Calculated properties

ScNbB3 (Cmcm), (001) surface, 7.8 Å film | HSE | mean density of states in a window of roughly ±0.2 eV centred on EF 0.331 states/eV per atom
NbWS2Se2 (C2/m), 2D sheet, N = 2 layers | r²SCAN+D3(BJ) | mean density of states in a window of roughly ±0.2 eV centred on EF 0.464 states/eV per atom
AgInBi(001) surface (Immm), 11.7 Å thick film | DFT-LDA (remark: doubtful) | mean density of states in a window of roughly ±0.2 eV centred on EF 0.568 states/eV per atom
PbCdSnTe3 (Imm2) | DFT-LDA | mean density of states in a window of roughly ±0.2 eV centred on EF 0.207 states/eV per atom
LaNiCuSi2(100) surface (I-4m2), 6.1 Å thick film | HSE | mean density of states in a window of roughly ±0.2 eV centred on EF 0.472 states/eV per atom
Sc2RuNi(110) surface (Fm-3m), 4.4 Å thick film | HISS (remark: doubtful) | mean density of states in a window of roughly ±0.2 eV centred on EF 0.451 states/eV per atom
Ir5Rh4(001) surface (I4/mmm), 3.8 Å thick film | GGA-PBEsol | mean density of states in a window of roughly ±0.2 eV centred on EF 1.887 states/eV per atom
AuNiBi2(10-10) surface (P-3m1), 3.8 Å thick film | HSE | mean density of states in a window of roughly ±0.2 eV centred on EF 0.163 states/eV per atom
BaSrPdAl (R3m), (11-20) surface, 6.6 Å film | GGA-PBEsol | mean density of states in a window of roughly ±0.2 eV centred on EF 0.993 states/eV per atom
Ag4Al(110) surface (I4/m), 4.5 Å thick film | HISS (remark: doubtful) | mean density of states in a window of roughly ±0.2 eV centred on EF 0.217 states/eV per atom
YGe3 (Cmcm), (100) surface, 6.0 Å film | HSE | mean density of states in a window of roughly ±0.2 eV centred on EF 0.442 states/eV per atom
Sc3PtGa2Al3(10-10) surface (P-62m), 5.8 Å thick film | HSE12 | mean density of states in a window of roughly ±0.2 eV centred on EF 0.859 states/eV per atom
CoCu5Al4(010) surface (C2/m), 7.9 Å thick film | GGA-PBEsol | mean density of states in a window of roughly ±0.2 eV centred on EF 0.549 states/eV per atom | largest single-site spin moment (m_max) 0.994 Bohr magnetons
MgSc6Ir5(001) surface (Immm), 13.7 Å thick film | HSE | mean density of states in a window of roughly ±0.2 eV centred on EF 0.471 states/eV per atom
HfPd5In4(110) surface (P4/mmm), 4.7 Å thick film | GGA-PBEsol | mean density of states in a window of roughly ±0.2 eV centred on EF 0.529 states/eV per atom
Ir2In3, (0001) slab, ~11 Å thick, outermost In replaced by Cd | r²SCAN | mean density of states in a window of roughly ±0.2 eV centred on EF 0.420 states/eV per atom